First-principles data

C8H30N4O24Sc2 (P-1, no. 2) by r2SCAN with spin–orbit coupling → spin-splitting energy ΔE (VB) 0.00 meV, α (VB spin splitting) 0.00 eV Å, spin splitting of the conduction band 0.00 meV, spin-splitting coefficient αCB 0.00 eV Å
ordered Mg0.5Cd0.5Br2 (R-3m, no. 166) by r2SCAN with spin–orbit coupling → spin-splitting energy ΔE (VB) 0.00 meV, α (VB spin splitting) 0.00 eV Å, spin splitting of the conduction band 0.00 meV, spin-splitting coefficient αCB 0.00 eV Å
La2SbS5Br (Pnma, no. 62) by r2SCAN with spin–orbit coupling → spin-splitting energy ΔE (VB) 0.00 meV, α (VB spin splitting) 0.00 eV Å, spin splitting of the conduction band 0.00 meV, spin-splitting coefficient αCB 0.00 eV Å
AgAuBr4 (C2/c, no. 15) by r2SCAN with spin–orbit coupling → spin-splitting energy ΔE (VB) 0.00 meV, α (VB spin splitting) 0.00 eV Å, spin splitting of the conduction band 0.00 meV, spin-splitting coefficient αCB 0.00 eV Å
MgGaF5 (P212121, no. 19) by r2SCAN with spin–orbit coupling → spin-splitting energy ΔE (VB) 1 meV, spin splitting of the conduction band 0.00 meV
Ba2SiSe4 (P21/m, no. 11) by r2SCAN with spin–orbit coupling → spin-splitting energy ΔE (VB) 0.00 meV, α (VB spin splitting) 0.00 eV Å, spin splitting of the conduction band 0.00 meV, spin-splitting coefficient αCB 0.00 eV Å
Cs2Na2ZnAs2 (R-3m, no. 166) by r2SCAN with spin–orbit coupling → spin-splitting energy ΔE (VB) 0.00 meV, α (VB spin splitting) 0.00 eV Å, spin splitting of the conduction band 0.00 meV, spin-splitting coefficient αCB 0.00 eV Å
SrP2TeO8 (P21/c, no. 14) by r2SCAN with spin–orbit coupling → spin-splitting energy ΔE (VB) 0.00 meV, α (VB spin splitting) 0.00 eV Å, spin splitting of the conduction band 0.00 meV, spin-splitting coefficient αCB 0.00 eV Å